Cd2ZnHg5S6Se2 in P1 | HSE | calculated VBM–CBM gap: 0.91 eV
ordered ZnSe0.2Te0.8 in I-4 | GGA-PBEsol | ΔE_f: -0.44 eV/atom